Calculated properties

rVV10 run on trigonal ZrSn₄S₆Se₄ (P3m1), tellurium incorporated on the sulfur sublattice (Te_S) (site 4 of 6), sublattice concentration 1/18 finished: substitution energy = 0.78 eV
r2SCAN meta-GGA run on Ca4MgAu (F-43m), Cu substituting for Mg, 1 in 4 finished: substitution energy = 0.68 eV
DFT (PBEsol) run on Pd3Bi (Pmma), P substituting for Bi (site 2 of 2), 1 in 8 finished: substitution energy = 0.37 eV
DFT (PBEsol) run on Pt2Ge (P31m), Cu substituting for Ge (site 1 of 2), 1 in 9 (remark: doubtful) finished: substitution energy = 1.44 eV
r2SCAN meta-GGA run on fergusonite NbO4Y (C2/c), Mn atom occupying an Y lattice site, 1 in 4 finished: substitution energy = 6.82 eV
r2SCAN meta-GGA run on tetragonal Mg₂AuAg (P4/mmm), copper incorporated on the magnesium sublattice (Cu_Mg), sublattice concentration 1/16 finished: substitution energy = 0.93 eV
HSE06 hybrid DFT run on hexagonal ZrTi₆Sb₆ (P6/mmm), hafnium incorporated on the titanium sublattice (Hf_Ti), sublattice concentration 1/12 finished: substitution energy = 0.44 eV
PET-MAD-S 1.6 (machine-learned potential) run on hexagonal Ca₂MgZn₃ (P6₃/mmc), copper incorporated on the magnesium sublattice (Cu_Mg), sublattice concentration 1/6 finished: substitution energy = 0.01 eV
r2SCAN meta-GGA run on MgZn5S3Te3 (P3m1), P substituting for S (next to 4 Zn), 1 in 9 finished: substitution energy = 1.94 eV
r2SCAN meta-GGA run on orthorhombic indium(II) sulfide (Pnnm), silicon incorporated on the sulfur sublattice (Si_S), sublattice concentration 1/16 finished: substitution energy = 2.99 eV
r2SCAN meta-GGA run on ilmenite cadmium metastannate, rhenium incorporated on the cadmium sublattice (Re_Cd), sublattice concentration 1/8 finished: substitution energy = 3.63 eV
OFR2 run on tetragonal Mg₂Ir₅GaB₂ (P4/mbm), gold incorporated on the iridium sublattice (Au_Ir) (4-fold site), sublattice concentration 1/20 (remark: doubtful: it includes the strain energy of another functional's geometry) finished: substitution energy = 1.47 eV
DFT (PBEsol) run on tetragonal Ta₂FeB₂ (P4/mbm), carbon incorporated on the boron sublattice (C_B), sublattice concentration 1/12 finished: substitution energy = 1.09 eV
r2SCAN+SOC run on A15 triniobium aluminide (Pm3̄n), copper incorporated on the niobium sublattice (Cu_Nb), sublattice concentration 1/24 finished: substitution energy = 0.30 eV
PET-MAD-S 1.6+D3(BJ) (machine-learned potential) run on monoclinic Fr₂Na₃I₅ (C2/m), silver incorporated on the sodium sublattice (Ag_Na) (6-fold site), sublattice concentration 1/9 finished: substitution energy = 2.80 eV
HSE06+D3(BJ) run on 3R-gallium(II) selenide, calcium incorporated on the gallium sublattice (Ca_Ga) (site 1 of 2), sublattice concentration 1/14 (remark: doubtful: it includes the strain energy of another functional's geometry) finished: substitution energy = -0.65 eV
r2SCAN meta-GGA run on orthorhombic In₃Ga₃As₅Sb (Pmm2), zinc incorporated on the indium sublattice (Zn_In) (next to 4 As), sublattice concentration 1/6 (remark: doubtful) finished: substitution energy = 0.51 eV
DFT-LDA run on tetragonal Ba₄SbBiO (I4mm), sulfur incorporated on the antimony sublattice (S_Sb), sublattice concentration 1/5 (remark: doubtful: it includes the strain energy of another functional's geometry) finished: substitution energy = -1.02 eV
r2SCAN+SOC run on rock-salt scandium monosulphide (Fm3̄m), arsenic incorporated on the scandium sublattice (As_Sc), sublattice concentration 1/16 (remark: doubtful: it includes the strain energy of another functional's geometry) finished: substitution energy = 6.61 eV
DFT-LDA run on orthorhombic In₄AlSb₅ (F222), magnesium incorporated on the indium sublattice (Mg_In) (site 2 of 2), sublattice concentration 1/12 (remark: doubtful: it includes the strain energy of another functional's geometry) finished: substitution energy = 0.14 eV
r2SCAN+SOC run on Pt2CuIn4 (R-3m), Ag substituting for Pt, 1 in 8 finished: substitution energy = 1.43 eV
SOGGA11 run on tetragonal Ti₄MoCu₃ (P4/mmm), manganese incorporated on the molybdenum sublattice (Mn_Mo), sublattice concentration 1/4 (remark: doubtful: it includes the strain energy of another functional's geometry) finished: substitution energy = -0.32 eV
r2SCAN meta-GGA run on tetragonal SrY₂Sn₉ (P4/mmm), hafnium incorporated on the yttrium sublattice (Hf_Y), sublattice concentration 1/4 finished: substitution energy = 2.06 eV
DFT-LDA run on monoclinic Ti₂NbMo₃ (C2), hafnium incorporated on the molybdenum sublattice (Hf_Mo) (next to 6 Mo, 4 Nb and 4 Ti), sublattice concentration 1/12 (remark: doubtful: it includes the strain energy of another functional's geometry) finished: substitution energy = 0.58 eV